At the r2SCAN+rVV10 shifted to the HSE06 gap level, K2SrCeTe4 (P2/m, no. 10) shows a refractive index n for 589 nm light polarised nearly normal to the b–c plane of 2.93, an index of refraction at 589 nm for light polarized 8° from the c-axis of 2.91 and a RI at 589 nm (along b) of 3.26. According to r2SCAN+U+rVV10, VO(H2PO2)2·H2O (C2/c, no. 15) has an atomic volume of 10 Å3/atom. According to r2SCAN, AuF (I4_1/amd, no. 141) has an atomic volume of 19 Å3/atom. At the r2SCAN level, Tb3InN (Pm-3m, no. 221) shows a bulk modulus B of 93 GPa. According to r2SCAN, GdAl3 (R-3m, no. 166) has a maximum spin moment within an atomic sphere of 7.17 μ_B. At the r2SCAN level, Ca2Zn2Ga (C2/m, no. 12) shows a C44 of 34.0 GPa, a C55 of 22.5 GPa, a C66 of 30.2 GPa, a C15 of 0.7 GPa, a C25 of 1.4 GPa and a C35 of 2.5 GPa. At the r2SCAN level, Zr4GaN2 (Cmcm, no. 63) shows a L* of 75, a CIE 1976 a* coordinate of 1, a CIE b* of 1 and a CIELAB chroma of 2. At the r2SCAN shifted to the HSE06 gap level, Fr4Ca3H10 (I4/mmm) shows a threshold energy for direct absorption of 1 per micrometer of 3.76 eV, a computed absorption edge offset above Eg of 0.00 eV, a threshold energy for direct absorption of 10 per micrometer of 4.32 eV, a coefficient of direct absorption for 589 nm light of 0.00 per μm and a limiting efficiency of a 0.5-micrometre-thick solar cell based on the direct absorption spectrum of 0.3 %. According to r2SCAN+rVV10 shifted to the HSE06 gap, CsZnI3 (Cmc2_1, no. 36) has a long-wavelength index of refraction of 1.95, a high-frequency dielectric constant ε∞ of 3.81, a real part of the complex refractive index at 589 nm of 2.01, a long-wavelength birefringence of 0.065, a birefringence Δn at 589 nm of 0.077 and an Abbe number Vd of 21. At the r2SCAN level, KEuMo2O8 (P-1) shows a computed band gap of 0.5 eV. At the r2SCAN level, HfPd5Ag2 (I4/mmm) shows an interband ε2 at 3 eV of 14 and an interband ε2 at 5 eV of 7.6. According to r2SCAN, Sr2Ag3ZnSn4 (P-4m2, no. 115) has a mean Bader basin volume V_Bader of Sr of 20.8 Å3, a mean Bader basin volume V_Bader of Ag of 24.9 Å3, a mean Bader basin volume V_Bader of Zn of 19.3 Å3 and a mean Bader basin volume V_Bader of Sn of 29.0 Å3.